{"formula": "monoclinic SbAsTe3", "sg": "C2/m", "xc": "r2SCAN+rVV10", "phonon cut-off frequency ν_max [cm^-1]": 195, "arithmetic mean of the phonon frequencies [cm^-1]": 98, "TD derived from the average phonon frequency [K]": 188, "width of the largest phonon bandgap [cm^-1]": 6, "zero-point energy [meV/atom]": 18.3, "cv at 298 K [J g⁻¹ K⁻¹]": 0.210}
{"formula": "trigonal SrAg2Te2", "sg": "P-3m1", "xc": "r2SCAN+rVV10", "remark": "has imaginary modes", "largest imaginary phonon frequency [cm^-1]": -15, "phonon cut-off frequency ν_max [cm^-1]": 165, "highest longitudinal-optic mode frequency at the Brillouin zone centre [cm^-1]": 162}
{"formula": "BaLaAgO3", "sg": "P21/m", "xc": "DFT-r2SCAN", "largest ωLO among the polar modes [cm^-1]": 601}
{"formula": "CdSnAsP", "sg": "Cc", "xc": "r2SCAN+rVV10", "ΔEf [eV/atom]": -0.17}